Within EV93, a (010) film of CaIr2B2 (t ≈ 9 Å, outermost Ca atoms replaced with Mg) is found to have a D(E) averaged from about 0.2 eV below to about 0.2 eV above EF of 0.360 states/eV per atom.
Fe5Ir(010) (Cmmm) (13.0 Å thick film) was studied in GGA-PBEsol, where its E_surf equals 3.04 J m⁻².
Within PET-OMAD-S (machine-learned potential), Hf2NbWC3 (P-1) is found to have a modulus of rigidity (Hill average) of 155.4 GPa, an isotropic Young's modulus in the Voigt–Reuss–Hill (VRH) scheme of 378.8 GPa, a frequency of the highest optical mode at Γ in the computed cell of 701.3 1/cm, an enthalpy of mixing ΔH_mix from the C2/m end members Hf2W2C3 and Hf2Nb2C3 of -6.531 meV/atom, a Voigt-Reuss-Hill Poisson ratio ν_VRH of 0.219 and a polycrystalline longitudinal sound velocity of 5.888 km/s.
ZnMoN2(11-20) (P63mc) (7.2 Å thick film) was studied in HSE, where its theoretical energy gap equals 0.66 eV.